Simulation summary

- TiPd intermetallic (space group P4/mmm): PBEsol density of states within about 0.2 eV of the Fermi level 1.331 states/eV per atom, mean Fermi velocity 3.555 10⁵ m/s
- Pt3Ni4Cu intermetallic (space group I4/mmm), at p = 5 GPa: PBEsol change in volume -2.047 %
- TaV5 (space group P-3m1): PET-OMat-S (machine-learned potential) volume 14 Å³/atom
- Pd7Al3 intermetallic (space group C2/m), (010) biaxial strain, ε = -0.8%: PBEsol volume 14 Å³/atom
- Li2BeSn (space group F-43m): r²SCAN volume 15 Å³/atom
- In7P2As3Sb2 (space group R3m): PBEsol volume 29 Å³/atom
- MnFe2PdCo2 intermetallic (space group P4mm): HSE06 density of states within about 0.2 eV of the Fermi level 0.288 states/eV per atom, spin polarisation near the Fermi level -26.97 %, largest spin moment on one atom 4.010 μB
- Ag4SF2 (space group I4/mmm): SevenNet-l3i5+D3(BJ) (machine-learned potential) elastic constant C11 93.61 GPa, elastic constant C12 28.17 GPa, elastic constant C13 18.63 GPa, elastic constant C33 82.35 GPa, elastic constant C44 -5.64 GPa
- In2B2NAs3 (space group Amm2): PBEsol lowest optical phonon at the zone centre (negative if imaginary) -167.6 cm⁻¹
- CdI2-type SiS2 (space group P-3m1): PBEsol+D3(BJ) calculated band gap 1.1 eV
- yttrium nickel germanide (YNiGe) (space group P6_3/mmc): r²SCAN density of states within about 0.2 eV of the Fermi level 0.954 states/eV per atom
- CuAu5In2 intermetallic (space group Pmm2), (010) biaxial strain, ε = -1%: PBEsol volume 17 Å³/atom
- hafnium cobalt palladium germanide (Hf2CoPd3Ge3) (space group Amm2): PBEsol calculated band gap 0.0 eV
- VMo8 intermetallic (space group I4/mmm), (001) biaxial strain, ε = +2.4%: BEEF-vdW calculated band gap 0.0 eV
- CsK2MnSe4 (space group I-42m): HSE06 density 3.190 g/cm³, mean distance to the nearest neighbour 2.701 Å, lattice constant a 8.180 Å, lattice constant c 9.056 Å, mean distance from the Se site to its first shell of neighbours 2.280 Å
- Li3In intermetallic (space group I4/mmm), with the lattice vectors of Pd3In: HSE06 calculated band gap 0.0 eV
- Sn2As2Se5 (space group P-3m1), P-3m1 order with 0% unlike pairs: rev-vdW-DF2 formation energy -0.2 eV/atom
- lithium tantalum bismuth oxide (Li6TaBiO8) (space group Fmm2), -3% uniaxial strain parallel to [010]: PBEsol calculated band gap 2.1 eV
- Fe3Pt2PdNi6 intermetallic (space group Pmm2): vdW-DF-cx net magnetic moment 1.1 μB/atom
- strontium lead bismuth oxide (SrPbBi4O8) (space group Cm), with the lattice vectors of BaSrBi4O8: rev-vdW-DF2 mean electron effective mass 0.47 m_e
- Sn5S4Se6 (space group C2/m): rev-vdW-DF2 formation energy -0.4 eV/atom
- titanium ruthenium aluminum carbide (Ti4RuAlC2) (space group P-6m2): r²SCAN formation energy -0.7 eV/atom
- Li9Mg2CdO3 (space group P-3m1): PBEsol lowest optical phonon at the zone centre (negative if imaginary) 69.03 cm⁻¹
- CuLaOS (space group P4/nmm): SCAN+rVV10 calculated band gap 1.9 eV; vs observed: band gap = 3.1 eV (ZrCuSiAs type)